DFT results

Crystal; System; Method; Remark; Result
the reaction cyclo[CCCH(O)CHCH]* → CHCHCCCHO* on Mo(321); -; rev-vdW-DF2; this method missed its lab check; activation barrier from the adsorbed reactant 0.40 eV
reaction Ru(C2H5)Cp(CO)2* → Ru(C2H4)Cp(CO)2* + H* on Ru(0001) precovered with 1.3 (Cp) per nm²; periodic surface cell of 1.59 square nanometres; RPBE//rev-vdW-DF2; -; "activation barrier from the adsorbed reactant 1.08 eV; energy of the transition state relative to the gas-phase reactant 0.88 eV; energy of the transition state less that on the clean surface, both relative to the gas 0.24 eV"
reaction Ir(acac)3* → Ir(CH3C(O)CC(CH3)O)(acac)2* + H* on Ir(111) precovered with 15.5 Si per nm²; 1.61 nm² cell, acac: acetylacetonate; rev-vdW-DF2; this method missed its lab check on clean surfaces' barriers; "activation barrier from the adsorbed reactant 0.62 eV; energy of the transition state relative to the gas-phase reactant -0.08 eV"
reaction RhCp(CO)2* → RhCp(CO)* + CO* on Rh(111) precovered with 12.7 H per nm²; periodic surface cell of 1.57 square nanometres; RPBE//rev-vdW-DF2; -; "activation barrier from the adsorbed reactant 0.19 eV; energy of the transition state relative to the gas-phase reactant -0.52 eV; energy of the transition state less that on the clean surface, both relative to the gas 0.87 eV"